Compound  Symmetry  Functional  Result
K2Ag2GeS4  Fddd  r2SCAN+rVV10  net moment 0.00 μB/atom
Ba4NiCoN4  P4/mmm  DFT (PBE)  largest atomic moment 0.93 μB; magnetisation 0.00 T; size of the spin polarisation at Fermi level 0.0 %; lead of parallel spins over the best other order -7 meV per magnetic atom
Cr2 O4 Sr1  P21/m  r2SCAN+rVV10  largest atomic moment 2.37 μB; magnetisation 0.00 T; lead of parallel spins over the best other order -50 meV per magnetic atom
La2AlGe2  Immm  DFT (PBEsol)  density 6.30 g/cm³; states at Fermi level 1.02 per eV per atom
B4 Nb1 V1  Immm  r2SCAN meta-GGA  volume 8.6 Å³/atom
Cs4 Gd1 K1 O4  R3  DFT (PBE)  net moment 0.70 μB/atom
Al1 Au1 Po4 Zn2  I-4  r2SCAN+rVV10  theoretical band gap 0.00 eV
CsCu2CrSe4  Ama2  r2SCAN meta-GGA  largest atomic moment 1.69 μB; magnetisation 0.05 T; size of the spin polarisation at Fermi level 97 %; lead of parallel spins over the best other order 5 meV per magnetic atom
Ag3 As2 K3  R-3m  r2SCAN meta-GGA  density 4.44 g/cm³; energy above competing phases -47 meV/atom; cohesive energy 2.56 eV/atom
Li3 Pb1  Fm-3m  DFT (PBE)  net moment 0.00 μB/atom
Cu7 Gd1 La1  Cmc21  DFT (PBE)  theoretical band gap 0.00 eV
Rh2TeBr4Cl  P-1  r2SCAN+D4  density 5.69 g/cm³